Computed values

Crystal	Space group	System	Method	Result	experiment
Ti2ZrScAs2	I4mm, tetragonal	-	r2SCAN	photon-energy span of the hyperbolic band 0.00 eV; CIELAB chroma C*ab 5; lightness in CIE L*a*b* colour space 76.2; a* value 0.00; colour coordinate b* 5; minimum principal-axis plasma energy ħω_p,min 1.71 eV	-
Ca2LaRh	Cmcm	(021) surface	r2SCAN	work function Φ 2.67 eV	-
hexagonal WC	-	(30-31) slab	r2SCAN	E_surf 4.00 J m-2	WC (P-6m2): mean surface energy = 2.8 J/m²
TlIn3	P4/mmm	-	r2SCAN	atomic volume 27.4 Å³/atom	-